crystal, space group, functional, result
HfPt5Al, No. 123, DFT (r2SCAN), color coordinate L* 81; CIE a* 1; b* -4; CIELAB chroma 4
K2C3O3N3H, No. 63, DFT (r2SCAN), linear pressure coefficient of Eg -36.5 meV/GPa; theoretical band-gap deformation potential dE_g/d ln V 1.08 eV; theoretical hydrostatic deformation potential of the lowest direct gap (dE/d ln V) 1.11 eV; K 29.6 GPa